Crystal & System & Functional & Remark & Result \\
\hline
solid Er(C2H12B2N)3(thf) (C2H12B2N has SMILES [BH3-][N+]([BH3-])(C)C) & molecular crystal, space group Pca21, 8 formula units per primitive cell, an ordered model of a disordered crystal & rev-vdW-DF2 & this method missed its lab check on differences between like compounds; this functional's sublimation energies depend on the pseudopotentials & electronic sublimation energy (no vibrational corrections) 141.8 kJ/mol; latent heat of sublimation at 298 K, estimated by subtracting 2RT from the static energy 136.9 kJ/mol; rigid-molecule static sublimation energy (in-crystal molecular geometry) 147.9 kJ/mol; conformational energy change from the in-crystal to the relaxed gas-phase geometry -6.0 kJ/mol \\
solid Sr(C13H23)2(thf) (C13H23 has SMILES C=C(C=C([CH2-])C(C)(C)C)C(C)(C)C) & crystalline molecular solid, P-1 symmetry, primitive-cell Z = 4 & r2SCAN+rVV10//rev-vdW-DF2 & the same calculation in rev-vdW-DF2 missed its lab check on differences between like compounds & electronic sublimation energy (no vibrational corrections) 171.1 kJ/mol; latent heat of sublimation at 298 K, estimated by subtracting 2RT from the static energy 166.2 kJ/mol \\
solid Mn(C13H23)2 (C13H23 has SMILES C=C(C=C([CH2-])C(C)(C)C)C(C)(C)C) & crystalline molecular solid, C2/c symmetry, primitive-cell Z = 4 & rev-vdW-DF2 & this method missed its lab check on differences between like compounds; this functional's sublimation energies depend on the pseudopotentials & electronic sublimation energy (no vibrational corrections) 141.8 kJ/mol; latent heat of sublimation at 298 K, estimated by subtracting 2RT from the static energy 136.9 kJ/mol; rigid-molecule static sublimation energy (in-crystal molecular geometry) 150.3 kJ/mol; conformational energy change from the in-crystal to the relaxed gas-phase geometry -8.4 kJ/mol \\
solid Gd(C11H21Si2)3 (C11H21Si2 has SMILES C[Si](C)(C)c1cc[c-]([Si](C)(C)C)c1) & hypothetical P21/c molecular crystal with 4 formula units in the primitive cell, packing taken from the Y analog & rev-vdW-DF2 & this method missed its lab check on differences between like compounds; this functional's sublimation energies depend on the pseudopotentials & electronic sublimation energy (no vibrational corrections) 180.8 kJ/mol; latent heat of sublimation at 298 K, estimated by subtracting 2RT from the static energy 175.8 kJ/mol; rigid-molecule static sublimation energy (in-crystal molecular geometry) 191.0 kJ/mol; conformational energy change from the in-crystal to the relaxed gas-phase geometry -10.2 kJ/mol \\